Computed values

In the lab, bulk PbSe (rocksalt, Fm-3m) shows a smallest direct gap of 0.29 eV (300 K). DFT (PBE) predicts that a sheet of PbSe (lead monoselenide) [Cmcm] (N = 4 layers) has a calculated minimum direct band gap of 0.944 eV.

r2SCAN+D3(BJ) predicts that CaZrS3 (calcium zirconium sulfide) [Pnma] has a calculated minimum direct band gap of 0.790 eV.